Simulation summary

| Formula | Symmetry | Method | Result |
|---|---|---|---|
| calcio-olivine (Ca2SiO4) | - | HSE06 | magnetization M 0.00 Bohr magnetons per atom |
| stannite Cu2ZnGeSe4 | I-42m | the study of doping limits (r²SCAN, against HSE06's band edges) | E_CBM − E_pin for n-type doping 0.294 eV; p-type pinning energy relative to the VBM 0.07 eV |